Calculated properties

formula  space group  case  theory  result
WMoN2  P-6m2  +2.4% biaxial strain in the (0001) plane  PBEsol  density of states within about 0.4 eV of the Fermi level 0.456 states/eV per atom; energy relative to the unstrained cell 24.34 meV/atom; mean in-plane stress, positive in tension 16.59 GPa
Ge5Sn7  Pmm2  -  rVV10  density of states within about 0.4 eV of the Fermi level 0.117 states/eV per atom